KRbLi2ZrTe4 [P2]; PET-OMAD-S (machine-learned potential); G_VRH 7.53 GPa; Young's modulus E in the Hill approximation 19.27 GPa; frequency of the highest optical mode at Γ in the computed cell 371.9 cm^-1; Voigt-Reuss-Hill Poisson ratio ν_VRH 0.280; longitudinal acoustic velocity (polycrystalline average) 2.475 km/s; speed of sound (shear waves, polycrystal) 1.367 km/s